Computed values

| compound | system | method | remark | result |
|---|---|---|---|---|
| amorphous HfO2 with 6.7 OH/nm² | tetraisopropoxohafnium adsorbed on a full inhibitor layer of (dimethylamino)trimethylsilane (bound by SiMe3(NMe2) + H* → SiC3H9* + C2H7N; 2.5 per nm²), supercell area of 1.19 nm² | transition-state theory on ωB97M-V//r²SCAN+rVV10 | not checked against measurements; crowded by its periodic images; one patch of a glass that a learned potential made; with estimated vibrations | Arrhenius activation energy E_a,des for desorption of the intact molecule, T = 250 °C 1.13 eV; decadic logarithm of the molecular desorption rate constant in s⁻¹ at 150 °C 6.4; decadic logarithm of the molecular desorption rate constant in s⁻¹ at 250 °C 9.0; decadic logarithm of the molecular desorption rate constant in s⁻¹ at 350 °C 10.7 |
| pristine W(110) | (cyclopentadienyl)tris(dimethylamido)hafnium adsorbed on a full inhibitor layer of benzenethiol (bound by PhSH → C6H5S* + ½ H2; 2.0 per nm²), less one molecule per cell,, supercell area of 1.48 nm² | transition-state theory on optB88-vdW//r²SCAN+rVV10 | not checked against measurements; with estimated vibrations | Arrhenius activation energy E_a,des for desorption of the intact molecule, T = 250 °C 2.01 eV; decadic logarithm of the molecular desorption rate constant in s⁻¹ at 150 °C 0.0; decadic logarithm of the molecular desorption rate constant in s⁻¹ at 250 °C 4.6; decadic logarithm of the molecular desorption rate constant in s⁻¹ at 350 °C 7.7 |
| methylated amorphous SiO2 (a model of SiOCH), with 2.8 Si-CH3 and 1.4 OH per nm², carrying the product of O-H* + Ru(dmpd)2 → O-Ru(dmpd)* + Hdmpd | H2 adsorbed, supercell area of 1.45 nm² | transition-state theory on rev-vdW-DF2//r²SCAN+rVV10 | not checked against measurements; one patch of a glass that a learned potential made; the precursor's own reaction is doubtful; the slab may have a lower form | Arrhenius activation energy E_a,des for desorption of the intact molecule, T = 250 °C 0.33 eV; decadic logarithm of the molecular desorption rate constant in s⁻¹ at 150 °C 11.4; decadic logarithm of the molecular desorption rate constant in s⁻¹ at 250 °C 12.2; decadic logarithm of the molecular desorption rate constant in s⁻¹ at 350 °C 12.7; decadic logarithm of the molecular desorption rate constant in s⁻¹ at 450 °C 13.0 |
| O-covered TiN(111) (1 ML O in the sites the next N layer would occupy), 1/3 of the O carrying H | (benzene)(1,3-cyclohexadiene)ruthenium adsorbed, supercell area of 0.93 nm² | transition-state theory on optB88-vdW//r²SCAN+rVV10 | not checked against measurements | Arrhenius activation energy E_a,des for desorption of the intact molecule, T = 250 °C 0.92 eV; decadic logarithm of the molecular desorption rate constant in s⁻¹ at 150 °C 6.5; decadic logarithm of the molecular desorption rate constant in s⁻¹ at 250 °C 8.6; decadic logarithm of the molecular desorption rate constant in s⁻¹ at 350 °C 10.0; decadic logarithm of the molecular desorption rate constant in s⁻¹ at 450 °C 11.0 |